Crystal  Symmetry  Case  Method  Result
ordered In0.25Al0.75As  #215  chlorine substitutional on arsenic (ClAs), chemically ordered alloy  DFT-r2SCAN  net atomic charge of Cl from Bader analysis, defect charge state +2 -0.87 e; net atomic charge of Cl from Bader analysis, defect charge state 0 -0.94 e
sphalerite-type cadmium telluride  -  chlorine at an interstitial site (Cl(i))  r²SCAN+rVV10  net atomic charge of Cl from Bader analysis, defect charge state +1 -0.58 e; net atomic charge of Cl from Bader analysis, defect charge state -1 -0.73 e